{"compound": "Cu₃InO₂(0001) surface", "space_group": "R3̄m", "system": "6.5 Å thick", "method": "DFT (PBE)", "remark": "doubtful: it includes the strain energy of another functional's geometry", "γ_surf [J/m2]": 0.11}
{"compound": "C₂SiW(112̄0) surface", "space_group": "P3m1", "system": "6.2 Å thick", "method": "DFT (PBE)", "remark": "doubtful: it includes the strain energy of another functional's geometry", "γ_surf [J/m2]": 1.99}
{"compound": "HfO₆RuSr₂(100) surface", "space_group": "I4/m", "system": "8.4 Å thick", "method": "MACE-MPA-0 (machine-learned potential)", "γ_surf [J/m2]": 1.18}
{"compound": "Sn₂Zr(010) surface", "space_group": "Fddd", "system": "9.7 Å thick", "method": "PET-OMAD-S (machine-learned potential)", "γ_surf [J/m2]": 1.25}
{"compound": "CHf₂Si(100) surface", "space_group": "Pmn2₁", "system": "9.6 Å thick", "method": "PET-MAD-S 1.6 (machine-learned potential)", "γ_surf [J/m2]": 2.60}
{"compound": "AlGaPSb(112̄0) surface", "space_group": "R3m", "system": "4.1 Å thick", "method": "DFT (PBEsol)", "γ_surf [J/m2]": 0.48}
{"compound": "η-AuSn4", "space_group": "Ccce", "system": "(001) surface, 13.0 Å film", "method": "MACE-MPA-0 (machine-learned potential)", "γ_surf [J/m2]": 0.39}
{"compound": "LiMnS₂(112̄0) surface", "space_group": "R3̄m", "system": "3.5 Å thick", "method": "MACE-MPA-0 (machine-learned potential)", "remark": "not the ground state", "γ_surf [J/m2]": 0.34}
{"compound": "FePtPd2Ni2", "space_group": "C2", "system": "(100) surface, 8.7 Å film", "method": "EAM (force field)", "γ_surf [J/m2]": 1.75}
{"compound": "zinc-blende GaN", "space_group": "F-43m", "system": "(110) surface, 9.5 Å film", "method": "DFT (PBE)", "remark": "doubtful: it includes the strain energy of another functional's geometry", "γ_surf [J/m2]": 1.82}
{"compound": "Ga5P2As3", "space_group": "Imm2", "system": "(100) surface, 5.9 Å film", "method": "PBEsol+D3(BJ)", "remark": "doubtful: it includes the strain energy of another functional's geometry", "γ_surf [J/m2]": 1.08}
{"compound": "NaTl-type CdLi(111) surface", "space_group": "Fd3̄m", "system": "15.3 Å thick", "method": "PET-OMat-S (machine-learned potential)", "γ_surf [J/m2]": 0.90}
{"compound": "InMo₃Se₃(0001) surface", "space_group": "P6₃/m", "system": "11.2 Å thick", "method": "DFT (PBE)", "remark": "doubtful: it includes the strain energy of another functional's geometry", "γ_surf [J/m2]": 0.85}
{"compound": "diplatinum silicide (Pt₂Si)", "space_group": "I4/mmm", "system": "(100) face, 7.9 Å thick", "method": "MACE-MPA-0 (machine-learned potential)", "remark": "doubtful", "γ_surf [J/m2]": 1.41}
{"compound": "indium nitride (InN)", "system": "(101̄0) face, 12.3 Å thick", "method": "r2SCAN+rVV10", "remark": "doubtful: it includes the strain energy of another functional's geometry", "γ_surf [J/m2]": 1.64}
{"compound": "MoSi₆W₂(001) surface", "space_group": "C222", "system": "6.6 Å thick", "method": "DFT (PBEsol)", "remark": "doubtful: it includes the strain energy of another functional's geometry", "γ_surf [J/m2]": 2.36}
{"compound": "BeCdSSe(112̄0) surface", "space_group": "R3m", "system": "7.7 Å thick", "method": "TPSS", "remark": "doubtful: it includes the strain energy of another functional's geometry", "γ_surf [J/m2]": 0.24}
{"compound": "Al₂NP(112̄0) surface", "space_group": "P3m1", "system": "3.5 Å thick", "method": "PBE+D3(BJ)", "γ_surf [J/m2]": 0.79}
{"compound": "rock-salt ZrN", "space_group": "Fm-3m", "system": "(001) surface, 13.7 Å film", "method": "rVV10", "remark": "doubtful: it includes the strain energy of another functional's geometry", "γ_surf [J/m2]": 1.61}
{"compound": "CuZnS4", "space_group": "P21/c", "system": "(001) surface, 11.9 Å film", "method": "DFT (PBE)", "γ_surf [J/m2]": 0.18}
{"compound": "AsBeLi(100) surface", "space_group": "P4/nmm", "system": "7.5 Å thick", "method": "r2SCAN+D3(BJ)", "remark": "doubtful: it includes the strain energy of another functional's geometry", "γ_surf [J/m2]": 0.86}
{"compound": "α-cristobalite-like carbon dioxide(001) surface", "system": "4.2 Å thick", "method": "DFT (PBE)", "γ_surf [J/m2]": -0.84}
{"compound": "O₃SSc₄Se₂(100) surface", "space_group": "C2", "system": "13.2 Å thick", "method": "r2SCAN+D3(BJ)", "remark": "doubtful: the cells may differ in a second way, such as a distortion that only some of them made, so their differences needn't come from the stated change", "γ_surf [J/m2]": 0.17}
{"compound": "tungsten diarsenide (WAs₂)", "space_group": "C2/m", "system": "(110) face, 6.2 Å thick", "method": "PET-MAD-S 1.6 (machine-learned potential)", "γ_surf [J/m2]": 1.19}
{"compound": "AlB₂P₃(112̄0) surface", "space_group": "P3m1", "system": "8.5 Å thick", "method": "DFT (PBE)", "γ_surf [J/m2]": 0.83}
{"compound": "C₂MoTi(101̄0) surface", "space_group": "R3̄m", "system": "5.3 Å thick", "method": "DFT (PBE)", "γ_surf [J/m2]": 3.08}
{"compound": "α-tantalum(110) surface", "system": "14.1 Å thick", "method": "DFT (PBEsol)", "remark": "doubtful: it includes the strain energy of another functional's geometry", "γ_surf [J/m2]": 2.59, "experiment": "Ta (bcc, Im-3m): mean surface energy 2.8 J/m²"}
{"compound": "NiAs-type vanadium phosphide(101̄0) surface", "system": "13.4 Å thick", "method": "PET-OMAD-S (machine-learned potential)", "γ_surf [J/m2]": 1.75}
{"compound": "FeGa₂Pt(110) surface", "space_group": "P4/mmm", "system": "4.2 Å thick", "method": "DFT (LDA)", "remark": "doubtful: it includes the strain energy of another functional's geometry", "γ_surf [J/m2]": 1.67}
{"compound": "B1 lithium chloride(110) surface", "system": "19.7 Å thick", "method": "LAK", "remark": "doubtful: it includes the strain energy of another functional's geometry", "γ_surf [J/m2]": 0.43}
{"compound": "Al₂CuNi(010) surface", "space_group": "Cm", "system": "4.4 Å thick", "method": "DFT (PBE)", "γ_surf [J/m2]": 1.71}
{"compound": "hexagonal silver oxide(112̄0) surface", "space_group": "P3̄m1", "system": "12.8 Å thick", "method": "DFT (PBE)", "γ_surf [J/m2]": 0.79}